Sc2In4TeS7 (space group Pm, monoclinic) was studied in GAM (remark: doubtful: it includes the strain energy of another functional's geometry), where its formation energy equals -0.66 eV/atom.

A sheet of Zr2TiTe6 (space group C2/m) (1 layer) was studied in r2SCAN+rVV10, where its formation energy equals -0.88 eV/atom.

Within WC, In2AlGa2As4Sb (space group Cm) (remark: doubtful: it includes the strain energy of another functional's geometry) is found to have a formation energy of -0.24 eV/atom.

A 2D sheet of Ag2TcI6 (space group R-3, rhombohedral) (1-layer slab) was studied in rev-vdW-DF2 (remark: doubtful: it includes the strain energy of another functional's geometry), where its formation energy equals -0.28 eV/atom.

LuScMn4C4 (space group F222, orthorhombic) was studied in r²SCAN, where its formation energy equals -0.27 eV/atom.

Within PBEsol, Mn3CrGa2 (space group Amm2, orthorhombic) is found to have a formation energy of -0.15 eV/atom.

Within r2SCAN+SOC, Rb3Tl3Cl2Br4 (space group Cm) (remark: doubtful: it includes the strain energy of another functional's geometry) is found to have a formation energy of -1.57 eV/atom.

Within HSE06, Ti5NbZn6 (space group Immm) (remark: doubtful: it includes the strain energy of another functional's geometry) is found to have a formation energy of -0.20 eV/atom.

KNaLaNbO5 (space group P4/nmm, tetragonal) was studied in SevenNet-l3i5+D3(BJ) (machine-learned potential), where its formation energy equals -2.72 eV/atom.

Within PBEsol, Mo4Ru6CoNi (space group Cm, monoclinic) is found to have a formation energy of 0.10 eV/atom.

Within PBEsol, Sn4SiGe3 (space group P3m1, trigonal) is found to have a formation energy of 0.05 eV/atom.

Within PBEsol, Sr2SnTe3 (space group C2/c, monoclinic) is found to have a formation energy of -1.22 eV/atom.

Within MACE-MPA-0 (machine-learned potential), SnGe (space group P63/mmc) is found to have a formation energy of 0.03 eV/atom.

Within rVV10, Nb2PdS6 (space group C2/m) is found to have a formation energy of -0.94 eV/atom.

Na4InRh3Se8 (space group R-3m, rhombohedral) was studied in PBEsol, where its formation energy equals -0.70 eV/atom.

Within HSE06, Zr2Nb3MoN6 (space group Amm2, orthorhombic) (remark: doubtful: it includes the strain energy of another functional's geometry) is found to have a formation energy of -1.23 eV/atom.

Within HSE06, CuInSnTe4 (space group I-4, tetragonal) is found to have a formation energy of -0.32 eV/atom.

PdPtNi2Si4 (space group Pm, monoclinic) was studied in LAK (remark: doubtful: it includes the strain energy of another functional's geometry), where its formation energy equals -0.38 eV/atom.

Ti6Ag5Au3 (space group Amm2, orthorhombic) was studied in PBEsol, where its formation energy equals -0.22 eV/atom.

Sc3Se2S (space group Immm, orthorhombic) was studied in N12 (remark: doubtful: it includes the strain energy of another functional's geometry), where its formation energy equals -1.58 eV/atom.

Within r²SCAN, Sc6Sn2O (space group Fm-3m, cubic) is found to have a formation energy of -1.12 eV/atom.

Within r²SCAN, a 2D sheet of ZrNbSe4 (space group P2/m, monoclinic) (1-layer slab) (remark: doubtful: it includes the strain energy of another functional's geometry) is found to have a formation energy of -1.20 eV/atom.

Zr6N5O (space group C2/m) was studied in OFR2 (remark: doubtful: it includes the strain energy of another functional's geometry), where its formation energy equals -2.09 eV/atom.

MgCd3S3Se (space group Pmmm, orthorhombic) was studied in HSE06, where its formation energy equals -0.81 eV/atom.